Simulation summary

1. oxygen vacancy with incorporated fluorine near the interface between amorphous SiO2 and the amorphous InGaZnO4 beneath it, at a depth of 5.6 Å in amorphous SiO2 from interface 1: r2SCAN meta-GGA (remark: one site in one model; not checked against measurements) E_b (positive if bound) vs. interstitial F 3.8 Å into amorphous SiO2, E_F at mid-gap of amorphous InGaZnO4 3.20 eV, binding energy of F relative to interstitial F at 3.8 Å into the amorphous SiO2, positive for bound, E_F at the a-InGaZnO4 CBM 3.20 eV